Computed values

Task: estimate the r²SCAN+rVV10 result for a Ti atom (in a molecule with no bond to the surface; bonded to 4 N) of intact adsorbed Ti(NMe2)4 on NH2- and NH-covered beta-phase Si3N4(0001) (6.0 and 6.0 per nm², respectively) (θ = 0.67 nm⁻²).
Answer: smallest bonded Ti–N distance 1.91 Å, maximum Ti–N bond length 1.93 Å and height above the topmost non-hydrogen atom of the adsorbate-free surface 3.6 Å

Task: estimate the r²SCAN with HSE06 band edges + a hydrogenic model with r²SCAN's band mass result for the Mg_Ga defect in Ga7AlAs8 (F-43m) (site 24g of an ordered alloy, 4 As neighbours, ⟨d⟩ = 2.46 Å) (remark: spin-orbit coupling matters here, and is left out; this method missed its lab check).
Answer: (−1/0) defect level above the top of the valence band 0.04 eV and (−1/0) defect level below the bottom of the conduction band 1.45 eV